{"formula": "SiO2", "sg": "Ibam, No. 72", "case": "(100)-oriented surface", "xc": "r²SCAN", "surface energy γ [J/m^2]": 1.41, "experiment": "SiO2 (amorphous): mean surface energy = 0.27 J/m² (surface enthalpy)"}